Relaxed structures from a DFT study of N on Si's site near the interface of pseudomorphic Si0.75Ge0.25 on Si(001)

They can include metastable forms and reference structures, such as a clean host or a free molecule. Learned potentials proposed many of the starting structures, and made any amorphous part.

A periodic cell (Ge30NSi209, charge +1), relaxed in r2SCAN:
240
Lattice="12.174 0 0 0 12.174 0 0 0 32.9198" pbc="T T T"
Si 7.915 0.594 0.69
Si 11.564 1.85 0.697
Si 3.039 3.03 0.715
Si 6.681 4.284 0.693
Ge 10.346 5.473 0.715
Si 1.831 6.683 0.71
Si 5.47 7.923 0.708
Ge 9.121 9.132 0.715
Ge 0.629 10.306 0.693
Si 4.269 11.562 0.717
Ge 0.013 0.024 2.092
Si 3.658 1.214 2.085
Ge 7.308 2.441 2.086
Si 10.967 3.633 2.109
Si 2.405 4.851 2.066
Si 6.105 6.108 2.058
Si 9.751 7.309 2.121
Si 1.23 8.481 2.111
Si 4.858 9.739 2.09
Si 8.473 10.977 2.091
Ge 4.245 5.505 3.441
Si 7.908 6.718 3.44
Si 1.859 0.618 3.473
Si 5.466 1.804 3.467
Si 9.158 3.036 3.48
Si 0.597 4.284 3.465
Si 11.577 7.903 3.479
Si 3.038 9.145 3.469
Si 6.669 10.362 3.467
Ge 10.303 11.575 3.502
Si 6.085 0.013 4.848
Si 3.609 7.33 4.844
Si 7.293 8.526 4.796
Si 10.969 9.719 4.835
Si 2.462 10.983 4.832
Si 9.715 1.253 4.899
Ge 1.203 2.446 4.874
Ge 4.864 3.638 4.878
Ge 8.527 4.888 4.856
Si 12.17 6.09 4.862
Si 7.881 0.661 6.234
Si 1.816 6.703 6.225
Ge 5.474 7.902 6.209
Ge 9.128 9.098 6.21
Ge 0.612 10.386 6.229
Si 4.255 11.631 6.209
Si 11.525 1.845 6.275
Si 3.023 3.068 6.285
Si 6.698 4.272 6.264
Si 10.368 5.487 6.258
Si 12.165 0.049 7.648
Si 3.649 1.247 7.623
Si 7.293 2.467 7.63
Si 10.945 3.674 7.643
Si 2.424 4.902 7.623
Si 6.075 6.073 7.631
Si 9.705 7.27 7.634
Si 1.2 8.517 7.588
Ge 4.877 9.801 7.608
Ge 8.529 10.995 7.622
Si 1.826 0.658 8.992
Si 5.464 1.883 8.988
Si 9.108 3.078 9.008
Si 0.603 4.3 8.993
Si 4.255 5.473 8.99
Si 7.883 6.683 8.999
Ge 11.541 7.945 9.007
Ge 2.994 9.168 9.004
Si 6.7 10.379 9.012
Si 10.363 11.608 9.029
Si 1.251 2.495 10.35
Ge 6.102 0.054 10.381
Si 9.71 1.255 10.366
Si 4.861 3.679 10.39
Si 8.476 4.888 10.392
Si 0.015 6.102 10.386
Ge 3.652 7.292 10.412
Ge 7.282 8.535 10.409
Si 10.938 9.793 10.415
Si 2.369 11.014 10.376
Ge 11.573 1.869 11.715
Si 7.932 0.668 11.787
Si 3.034 3.096 11.761
Si 6.666 4.303 11.779
Ge 10.318 5.581 11.766
Si 1.796 6.697 11.785
Si 5.453 7.921 11.833
Si 9.121 9.196 11.786
Si 0.592 10.383 11.765
Ge 4.209 11.607 11.769
Si 12.155 0.036 13.118
Si 3.604 1.278 13.139
Si 7.295 2.479 13.144
Si 1.234 8.549 13.105
Si 8.492 11.003 13.148
Ge 10.953 3.707 13.192
Si 2.448 4.901 13.163
Si 6.074 6.111 13.19
Si 9.713 7.416 13.196
Ge 4.817 9.762 13.24
Si 1.788 0.644 14.475
Ge 5.445 1.855 14.544
Si 9.076 3.133 14.529
Si 0.627 4.353 14.539
Si 7.905 6.748 14.538
Si 10.331 11.622 14.465
Si 4.237 5.539 14.564
Ge 11.588 8.075 14.56
Si 2.918 9.178 14.609
Si 6.711 10.381 14.562
Ge 9.643 1.219 15.902
Ge 1.221 2.457 15.923
Si 4.849 3.717 15.933
Si 8.505 4.924 15.921
Si 3.648 7.379 15.946
Si 7.406 8.581 15.92
Si 11.193 10.026 15.944
Si 2.076 10.999 15.928
Si 5.962 12.131 15.929
Ge 0.043 6.173 15.967
N 0.446 10.828 16.713
Si 11.469 1.981 17.192
Si 7.799 0.571 17.302
Si 3.047 3.118 17.322
Si 6.688 4.288 17.285
Si 10.336 5.509 17.276
Si 5.531 7.965 17.271
Si 9.306 9.201 17.255
Si 4.06 11.522 17.257
Si 1.831 6.901 17.385
Si 0.399 10.986 18.508
Si 3.642 1.216 18.623
Si 7.284 2.435 18.634
Si 6.093 6.116 18.642
Si 4.834 9.745 18.647
Si 8.523 10.926 18.633
Si 10.94 3.675 18.677
Si 2.417 4.966 18.671
Si 9.78 7.333 18.661
Si 1.186 8.676 18.912
Si 1.795 0.4 19.823
Si 10.495 11.419 19.817
Si 5.472 1.798 19.998
Si 9.125 2.999 19.999
Si 0.625 4.222 20.01
Si 4.282 5.47 20.017
Si 7.934 6.695 19.995
Si 6.69 10.327 19.992
Si 11.563 7.827 20.119
Si 3.12 9.082 20.128
Si 9.849 1.115 21.243
Si 1.196 2.282 21.244
Si 4.872 3.618 21.354
Si 8.527 4.841 21.354
Si 0.008 5.993 21.43
Si 3.697 7.241 21.436
Si 7.304 8.503 21.369
Si 10.945 9.691 21.399
Si 2.49 10.936 21.405
Si 6.112 12.152 21.356
Si 7.991 0.555 22.65
Si 11.584 1.772 22.687
Si 3.02 2.957 22.65
Si 6.703 4.227 22.714
Si 9.116 9.109 22.748
Si 0.625 10.319 22.723
Si 10.336 5.422 22.752
Si 1.838 6.648 22.753
Si 5.513 7.875 22.765
Si 4.304 11.557 22.751
Si 7.354 2.385 24.037
Si 3.67 1.201 24.086
Si 10.965 3.589 24.078
Si 2.435 4.787 24.059
Si 6.113 6.039 24.103
Si 9.744 7.269 24.091
Si 1.226 8.49 24.092
Si 4.888 9.712 24.099
Si 8.528 10.939 24.092
Si 0.014 12.142 24.082
Si 1.839 0.584 25.442
Si 5.516 1.801 25.419
Si 9.143 2.997 25.442
Si 0.614 4.216 25.438
Si 4.264 5.423 25.426
Si 11.57 7.885 25.448
Si 3.053 9.105 25.447
Si 10.361 11.541 25.448
Si 7.929 6.659 25.463
Si 6.706 10.331 25.457
Si 9.748 1.186 26.818
Si 1.228 2.405 26.811
Si 4.898 3.618 26.796
Si 8.54 4.828 26.809
Si 0.009 6.052 26.8
Si 3.657 7.262 26.787
Si 7.317 8.496 26.809
Si 10.963 9.713 26.809
Si 2.444 10.934 26.807
Si 6.091 12.156 26.808
Si 7.915 0.587 28.173
Si 11.575 1.806 28.175
Si 3.063 3.019 28.159
Si 6.707 4.236 28.17
Si 10.36 5.447 28.169
Si 1.835 6.672 28.159
Si 5.481 7.883 28.153
Si 9.137 9.111 28.173
Si 0.617 10.328 28.166
Si 4.264 11.55 28.17
Si 3.658 1.202 29.536
Si 7.307 2.413 29.537
Si 10.967 3.632 29.542
Si 2.45 4.85 29.521
Si 6.088 6.065 29.524
Si 9.743 7.278 29.524
Si 1.228 8.502 29.523
Si 4.876 9.713 29.515
Si 8.525 10.939 29.535
Si 0.01 12.154 29.531
Si 1.831 0.597 30.896
Si 5.479 1.815 30.904
Si 9.131 3.027 30.896
Si 0.627 4.25 30.891
Si 4.263 5.467 30.895
Si 7.909 6.684 30.883
Si 11.569 7.894 30.877
Si 3.057 9.112 30.886
Si 6.691 10.333 30.887
Si 10.354 11.56 30.888
Si 8.499 4.856 32.241
Si 0.025 6.086 32.245
Si 7.279 8.504 32.243
Si 10.956 9.723 32.222
Si 2.476 10.949 32.241
Si 9.746 1.207 32.263
Si 1.224 2.426 32.259
Si 4.86 3.644 32.266
Si 3.654 7.294 32.265
Si 6.088 12.158 32.259

A periodic cell (Ge30NSi209, charge -1), relaxed in r2SCAN:
240
Lattice="12.174 0 0 0 12.174 0 0 0 32.9198" pbc="T T T"
Si 7.917 0.599 0.69
Si 11.566 1.853 0.697
Si 3.041 3.031 0.715
Si 6.683 4.286 0.694
Ge 10.347 5.473 0.719
Si 1.834 6.683 0.713
Si 5.474 7.925 0.711
Ge 9.125 9.134 0.716
Ge 0.631 10.308 0.695
Si 4.272 11.564 0.72
Ge 0.025 0.028 2.096
Si 3.67 1.217 2.09
Ge 7.321 2.445 2.091
Si 10.981 3.634 2.114
Si 2.42 4.851 2.07
Si 6.117 6.109 2.064
Si 9.762 7.311 2.125
Si 1.243 8.482 2.115
Si 4.87 9.741 2.096
Si 8.486 10.982 2.093
Si 7.925 6.713 3.448
Si 1.878 0.612 3.481
Si 5.483 1.801 3.475
Si 9.177 3.033 3.487
Si 0.62 4.274 3.471
Ge 4.264 5.498 3.453
Si 11.595 7.896 3.485
Si 3.055 9.137 3.478
Si 6.687 10.36 3.472
Ge 10.321 11.571 3.507
Si 7.319 8.525 4.802
Si 10.997 9.714 4.84
Si 2.489 10.978 4.841
Si 6.113 0.011 4.858
Si 9.744 1.25 4.907
Ge 1.235 2.438 4.889
Ge 4.892 3.631 4.896
Ge 8.554 4.884 4.867
Si 0.028 6.08 4.867
Si 3.635 7.324 4.857
Si 7.917 0.652 6.246
Si 1.846 6.686 6.241
Ge 5.508 7.896 6.221
Ge 9.162 9.087 6.216
Ge 0.644 10.371 6.24
Si 4.288 11.619 6.222
Si 11.559 1.831 6.291
Si 3.059 3.051 6.31
Si 6.733 4.261 6.283
Si 10.41 5.468 6.266
Si 2.456 4.884 7.647
Si 6.116 6.07 7.642
Si 9.761 7.257 7.631
Si 1.24 8.504 7.603
Ge 4.915 9.793 7.627
Ge 8.574 10.984 7.631
Si 0.032 0.034 7.663
Si 3.697 1.227 7.65
Si 7.344 2.456 7.65
Si 10.987 3.659 7.664
Si 1.867 0.634 9.014
Si 5.528 1.855 9.014
Si 9.164 3.051 9.042
Si 0.641 4.275 9.032
Si 4.296 5.463 9.001
Si 7.95 6.659 8.991
Ge 11.588 7.925 9.025
Ge 3.036 9.15 9.024
Si 6.755 10.361 9.025
Si 10.41 11.582 9.047
Ge 6.186 0.026 10.419
Si 9.774 1.219 10.4
Si 1.287 2.459 10.385
Si 4.91 3.666 10.386
Si 8.538 4.881 10.403
Si 0.061 6.093 10.417
Ge 3.693 7.277 10.434
Ge 7.373 8.509 10.396
Si 10.996 9.773 10.439
Si 2.417 10.994 10.402
Ge 11.63 1.792 11.783
Si 3.093 3.079 11.757
Si 6.724 4.27 11.773
Ge 10.371 5.561 11.806
Si 1.837 6.696 11.83
Si 5.553 7.88 11.794
Si 9.189 9.173 11.819
Si 0.645 10.353 11.805
Ge 4.273 11.589 11.776
Si 8.029 0.611 11.855
Si 3.657 1.268 13.135
Si 7.358 2.461 13.141
Ge 10.989 3.668 13.193
Si 2.476 4.871 13.164
Si 6.127 6.076 13.177
Si 9.773 7.409 13.242
Si 1.292 8.55 13.177
Ge 4.941 9.714 13.175
Si 0.073 12.143 13.217
Si 8.648 10.953 13.254
Si 1.93 0.549 14.518
Ge 5.506 1.844 14.528
Si 9.124 3.075 14.549
Si 0.677 4.245 14.54
Si 4.277 5.509 14.546
Si 7.938 6.716 14.552
Si 3.083 9.194 14.558
Si 6.777 10.368 14.56
Ge 11.638 8.055 14.662
Si 10.5 11.505 14.672
Ge 9.741 1.218 15.915
Ge 1.251 2.374 15.9
Si 4.87 3.692 15.92
Si 8.523 4.882 15.917
Ge 0.027 6.059 15.93
Si 3.641 7.348 15.895
Si 7.324 8.53 15.919
Si 2.376 10.936 15.919
Si 6.108 12.163 15.92
Si 11.136 9.821 16.289
Si 4.228 11.577 17.18
Si 7.899 0.581 17.3
Si 11.619 1.646 17.303
Si 3.049 3.103 17.292
Si 6.693 4.274 17.278
Si 10.347 5.401 17.302
Si 1.792 6.873 17.297
Si 5.467 7.941 17.266
Si 9.139 9.101 17.312
N 0.014 10.15 17.743
Si 0.945 8.789 18.524
Si 12.119 11.794 18.528
Si 3.63 1.208 18.595
Si 7.281 2.423 18.632
Si 10.971 3.531 18.636
Si 2.389 4.965 18.626
Si 6.054 6.1 18.629
Si 4.806 9.778 18.599
Si 9.706 7.244 18.659
Si 8.47 10.916 18.666
Si 1.762 0.489 19.871
Si 2.904 9.197 19.878
Si 5.439 1.816 19.981
Si 9.111 3.013 19.994
Si 0.589 4.246 19.978
Si 4.224 5.493 19.987
Si 7.869 6.676 20.006
Si 11.515 7.9 20.001
Si 6.623 10.336 19.995
Si 10.304 11.519 20.006
Si 1.174 2.356 21.262
Si 4.831 3.647 21.335
Si 12.142 6.067 21.344
Si 3.556 7.348 21.272
Si 2.408 10.955 21.349
Si 9.711 1.189 21.354
Si 8.49 4.845 21.35
Si 7.255 8.515 21.353
Si 10.894 9.707 21.379
Si 6.051 12.171 21.355
Si 7.881 0.591 22.715
Si 11.544 1.809 22.691
Si 2.993 2.997 22.661
Si 6.657 4.243 22.706
Si 10.313 5.468 22.708
Si 1.791 6.689 22.692
Si 5.399 7.919 22.671
Si 9.074 9.114 22.736
Si 0.572 10.334 22.704
Si 4.229 11.56 22.714
Si 2.4 4.841 24.032
Si 6.034 6.086 24.041
Si 3.62 1.211 24.068
Si 7.274 2.421 24.072
Si 10.935 3.637 24.06
Si 9.701 7.286 24.08
Si 1.186 8.511 24.067
Si 4.836 9.732 24.069
Si 8.486 10.948 24.088
Si 12.147 12.163 24.067
Si 1.798 0.602 25.432
Si 5.449 1.815 25.432
Si 9.107 3.031 25.426
Si 0.585 4.255 25.421
Si 4.224 5.454 25.409
Si 7.866 6.683 25.422
Si 11.535 7.904 25.433
Si 3.013 9.121 25.43
Si 6.66 10.336 25.441
Si 10.323 11.56 25.437
Si 9.719 1.213 26.801
Si 1.198 2.433 26.793
Si 4.848 3.644 26.79
Si 8.492 4.858 26.787
Si 12.153 6.079 26.793
Si 3.627 7.287 26.78
Si 7.282 8.509 26.796
Si 10.937 9.733 26.798
Si 2.414 10.951 26.795
Si 6.058 12.165 26.799
Si 5.455 7.896 28.149
Si 7.89 0.601 28.159
Si 11.55 1.826 28.161
Si 3.027 3.039 28.158
Si 6.673 4.248 28.158
Si 10.323 5.469 28.151
Si 1.809 6.69 28.155
Si 9.111 9.124 28.159
Si 0.593 10.343 28.159
Si 4.237 11.559 28.164
Si 12.168 -0.001 29.521
Si 3.64 1.217 29.527
Si 7.287 2.426 29.526
Si 10.943 3.652 29.528
Si 2.426 4.869 29.521
Si 6.069 6.077 29.52
Si 9.724 7.295 29.517
Si 1.212 8.519 29.521
Si 4.859 9.726 29.513
Si 8.509 10.954 29.524
Si 1.819 0.607 30.892
Si 5.465 1.822 30.898
Si 9.116 3.036 30.888
Si 0.606 4.262 30.887
Si 4.249 5.475 30.895
Si 7.896 6.691 30.879
Si 11.557 7.903 30.874
Si 3.045 9.12 30.887
Si 6.682 10.342 30.883
Si 10.343 11.569 30.881
Si 8.496 4.865 32.239
Si 0.02 6.096 32.246
Si 7.276 8.513 32.242
Si 10.954 9.734 32.22
Si 2.473 10.959 32.241
Si 9.742 1.217 32.259
Si 1.219 2.438 32.255
Si 4.857 3.651 32.264
Si 3.651 7.302 32.267
Si 6.085 12.167 32.258

A periodic cell (Ge30NSi209, charge -1), relaxed in r2SCAN:
240
Lattice="12.174 0 0 0 12.174 0 0 0 32.9198" pbc="T T T"
Si 7.913 0.598 0.692
Si 11.561 1.854 0.696
Si 3.036 3.033 0.713
Si 6.679 4.286 0.692
Ge 10.343 5.475 0.717
Si 1.829 6.684 0.711
Si 5.47 7.925 0.706
Ge 9.121 9.135 0.717
Ge 0.628 10.309 0.693
Si 4.268 11.564 0.716
Ge 0.003 0.023 2.093
Si 3.65 1.213 2.085
Ge 7.301 2.441 2.09
Si 10.958 3.632 2.112
Si 2.398 4.849 2.068
Si 6.098 6.106 2.061
Si 9.742 7.307 2.126
Si 1.221 8.477 2.113
Si 4.848 9.735 2.091
Si 8.464 10.975 2.095
Ge 4.239 5.493 3.448
Si 7.901 6.707 3.449
Si 1.852 0.609 3.475
Si 5.458 1.794 3.47
Si 9.151 3.028 3.488
Si 0.589 4.276 3.47
Si 11.57 7.893 3.487
Si 3.029 9.132 3.474
Si 6.659 10.345 3.47
Ge 10.296 11.566 3.508
Si 7.275 8.508 4.809
Si 10.954 9.705 4.844
Si 2.446 10.969 4.834
Si 6.069 12.169 4.849
Si 9.701 1.24 4.908
Ge 1.19 2.432 4.878
Ge 4.851 3.62 4.889
Ge 8.514 4.873 4.871
Si 12.158 6.074 4.874
Si 3.594 7.312 4.854
Si 7.864 0.63 6.237
Si 1.803 6.677 6.244
Ge 5.455 7.872 6.227
Ge 9.113 9.076 6.222
Ge 0.6 10.363 6.238
Si 4.239 11.608 6.212
Si 11.515 1.823 6.285
Si 3.007 3.046 6.296
Si 6.685 4.245 6.281
Si 10.358 5.464 6.276
Si 3.622 1.217 7.63
Si 7.273 2.425 7.637
Si 2.403 4.869 7.648
Si 9.687 7.247 7.648
Si 1.182 8.492 7.602
Ge 4.85 9.777 7.615
Ge 8.509 10.968 7.638
Si 12.147 0.022 7.659
Si 10.935 3.645 7.661
Si 6.045 6.035 7.653
Si 1.804 0.62 9.011
Si 5.435 1.846 8.993
Si 9.097 3.015 9.01
Si 0.59 4.257 9.032
Si 4.227 5.424 9.032
Si 7.858 6.648 9.006
Ge 11.527 7.911 9.025
Ge 2.976 9.136 9.023
Si 6.671 10.349 9.022
Si 10.35 11.569 9.044
Ge 6.063 0.022 10.391
Si 9.703 1.205 10.393
Si 1.22 2.435 10.391
Si 4.818 3.608 10.429
Si 8.448 4.825 10.361
Si 12.169 6.071 10.41
Ge 3.62 7.261 10.438
Ge 7.248 8.503 10.415
Si 10.921 9.755 10.435
Si 2.338 10.975 10.401
Ge 10.278 5.49 11.737
Si 7.899 0.623 11.784
Ge 11.566 1.774 11.784
Si 2.997 2.998 11.828
Si 6.653 4.243 11.77
Si 1.774 6.675 11.828
Si 9.089 9.151 11.786
Si 0.574 10.333 11.806
Ge 4.175 11.569 11.797
Si 5.423 7.891 11.86
Si 7.291 2.441 13.144
Si 9.655 7.318 13.132
Si 8.463 10.967 13.139
Ge 10.931 3.655 13.19
Si 2.418 4.852 13.166
Si 6.061 6.054 13.17
Si 1.181 8.515 13.177
Si 12.128 12.108 13.218
Si 3.536 1.163 13.251
Ge 4.763 9.733 13.28
Ge 5.445 1.815 14.546
Si 0.62 4.271 14.541
Si 4.235 5.474 14.538
Si 7.877 6.688 14.528
Ge 11.46 7.977 14.517
Si 10.279 11.472 14.515
Si 9.079 3.044 14.555
Si 6.685 10.348 14.558
Si 1.741 0.462 14.673
Si 2.877 9.152 14.699
Ge 9.733 1.171 15.893
Ge 1.222 2.428 15.92
Si 4.863 3.685 15.929
Si 8.516 4.878 15.906
Ge 0 6.116 15.913
Si 3.634 7.298 15.912
Si 7.287 8.512 15.899
Si 6.076 12.146 15.936
Si 11.003 9.806 15.951
Si 2.243 10.882 16.269
Si 9.151 9.111 17.182
Si 7.898 0.573 17.301
Si 11.625 1.649 17.301
Si 3.057 3.111 17.307
Si 6.702 4.274 17.277
Si 10.353 5.414 17.286
Si 1.804 6.874 17.297
Si 5.463 7.931 17.261
Si 4.247 11.579 17.303
N 1.211 10.542 17.739
Si 1.285 8.9 18.526
Si 0.271 11.897 18.517
Si 7.33 2.436 18.63
Si 11.003 3.552 18.623
Si 2.423 4.982 18.636
Si 6.103 6.113 18.628
Si 9.771 7.311 18.591
Si 8.573 10.904 18.609
Si 3.694 1.266 18.656
Si 4.914 9.764 18.652
Si 11.636 8.032 19.867
Si 10.484 11.494 19.873
Si 1.876 0.615 19.995
Si 5.521 1.847 20.008
Si 9.167 3.026 19.985
Si 0.626 4.277 19.976
Si 4.281 5.506 19.994
Si 7.953 6.71 19.973
Si 3.09 9.171 20.009
Si 6.756 10.346 19.995
Si 6.134 0.002 21.349
Si 9.832 1.169 21.268
Si 1.249 2.451 21.337
Si 8.558 4.875 21.329
Si 0.043 6.165 21.262
Si 10.984 9.739 21.346
Si 4.899 3.675 21.352
Si 3.679 7.327 21.355
Si 7.339 8.52 21.357
Si 2.498 10.987 21.378
Si 7.991 0.595 22.668
Si 11.598 1.831 22.687
Si 3.073 3.053 22.706
Si 6.735 4.275 22.703
Si 10.395 5.525 22.657
Si 1.844 6.711 22.692
Si 5.509 7.923 22.715
Si 9.162 9.134 22.713
Si 0.644 10.361 22.702
Si 4.316 11.582 22.734
Si 7.357 2.429 24.036
Si 10.988 3.679 24.028
Si 0.029 0.011 24.064
Si 3.687 1.234 24.077
Si 2.452 4.882 24.058
Si 6.116 6.094 24.072
Si 9.769 7.309 24.067
Si 1.241 8.533 24.066
Si 4.905 9.745 24.083
Si 8.555 10.962 24.07
Si 1.853 0.619 25.43
Si 5.525 1.834 25.418
Si 9.165 3.062 25.408
Si 0.628 4.268 25.419
Si 4.282 5.485 25.423
Si 7.942 6.701 25.432
Si 11.59 7.921 25.432
Si 3.067 9.137 25.431
Si 6.729 10.355 25.438
Si 10.377 11.576 25.432
Si 6.108 0.008 26.794
Si 9.763 1.234 26.786
Si 1.235 2.444 26.79
Si 4.896 3.656 26.782
Si 8.54 4.87 26.79
Si 0.017 6.09 26.792
Si 3.671 7.308 26.791
Si 7.331 8.526 26.797
Si 10.977 9.746 26.796
Si 2.454 10.964 26.793
Si 3.066 3.049 28.148
Si 7.932 0.621 28.153
Si 11.584 1.836 28.158
Si 6.71 4.265 28.156
Si 10.362 5.478 28.156
Si 1.844 6.7 28.154
Si 5.497 7.915 28.151
Si 9.151 9.138 28.162
Si 0.628 10.354 28.157
Si 4.277 11.573 28.157
Si 0.014 0.005 29.519
Si 3.662 1.224 29.522
Si 7.309 2.437 29.524
Si 10.967 3.656 29.529
Si 2.45 4.873 29.516
Si 6.091 6.088 29.518
Si 9.746 7.303 29.518
Si 1.232 8.525 29.52
Si 4.884 9.739 29.512
Si 8.533 10.967 29.521
Si 1.835 0.613 30.887
Si 5.481 1.83 30.895
Si 9.132 3.043 30.888
Si 0.626 4.266 30.885
Si 4.265 5.482 30.891
Si 7.912 6.7 30.879
Si 11.573 7.909 30.874
Si 3.062 9.127 30.882
Si 6.701 10.354 30.881
Si 10.36 11.576 30.882
Si 8.496 4.868 32.237
Si 0.022 6.096 32.244
Si 7.279 8.518 32.24
Si 10.955 9.735 32.22
Si 2.474 10.96 32.238
Si 9.742 1.219 32.259
Si 1.22 2.437 32.254
Si 4.858 3.654 32.262
Si 3.652 7.304 32.263
Si 6.087 12.172 32.257
